[r2SCAN with spin–orbit coupling] wurtzite CuI [P63mc], holes: Seebeck coefficient (1e+18 cm⁻³ doping, 600 K) = 603 μV/K, Seebeck coefficient (1e+19 cm⁻³ doping, 600 K) = 406 μV/K, Seebeck coefficient (1e+20 cm⁻³ doping, 600 K) = 221 μV/K, Seebeck coefficient (1e+21 cm⁻³ doping, 600 K) = 81 μV/K
[r2SCAN] Cu2HgGeTeS3 [Cm, no. 8], at 300 K: median MFP of heat-carrying phonons = 42 nm, median group speed of heat-conducting phonon modes = 1.7 km/s, median relaxation time of heat-carrying phonons = 18 ps
[r2SCAN] stannite Cu2HgGeS4 [I-42m], Ge 3d core level, reference: germanium, in space group 227: binding energy EB (E_VBM = 0) = 30.43 eV, XPS binding energy shift = 1.07 eV, initial-state contribution to the binding energy shift = 1.02 eV, screening contribution to the core-level shift = 0.05 eV
[r2SCAN+rVV10] CuHg2AlTe4 [Pmn21, no. 31]: lattice vibrational free energy at 50 K = 20 meV per atom, lattice vibrational free energy at 100 K = 12 meV per atom, lattice vibrational free energy at 200 K = -18 meV per atom, lattice vibrational free energy at 298 K = -60 meV per atom, lattice vibrational free energy at 600 K = -232 meV per atom, lattice vibrational free energy at 1000 K = -520 meV per atom
[r2SCAN] Sr3TaO6 [P21/c, no. 14] (remark: has imaginary modes; without LO-TO splitting): top zone-centre optical mode = 735 1/cm
[r2SCAN] CaAuAl [Pnma]: highest phonon frequency ω_max = 279 1/cm, average phonon frequency = 158 1/cm, Debye temperature from the mean lattice vibrational frequency = 303 K, maximum phonon gap = 34 1/cm, ZPE = 29.4 meV per atom, cv at 298 K = 0.268 J/(g K)
[r2SCAN] matlockite-type PrOCl: root-mean-square displacement of praseodymium along the c axis at 298 K = 0.077 Å, root-mean-square displacement of praseodymium perpendicular to the c axis at 298 K = 0.071 Å, root-mean-square displacement of oxygen along the c axis at 298 K = 0.091 Å, root-mean-square displacement of oxygen perpendicular to the c axis at 298 K = 0.075 Å, root-mean-square displacement of chlorine along the c axis at 298 K = 0.097 Å, root-mean-square displacement of chlorine perpendicular to the c axis at 298 K = 0.114 Å
[HSE06 with spin–orbit coupling] CsLi2(NH2)3 [Cmcm], electrons: Seebeck coefficient (1e+18 cm⁻³ doping, 300 K) = -398 μV/K, Seebeck coefficient (1e+19 cm⁻³ doping, 300 K) = -208 μV/K, Seebeck coefficient (1e+20 cm⁻³ doping, 300 K) = -67 μV/K